Computed values

formula, symmetry, case, method, ΔM_tot per vacancy [Bohr magnetons]
NbRbN2, Pbca, neutral V_N defect, DFT-r2SCAN, 0.83
orthorhombic Cu2BaSe2, -, neutral V_Se defect, DFT-r2SCAN, 0.00
Li4GeO4, Cmcm, neutral V_O defect, DFT-HSE06, 0.00
GaZnPt, P42/mmc, neutral V_Ga defect, DFT-r2SCAN, 0.00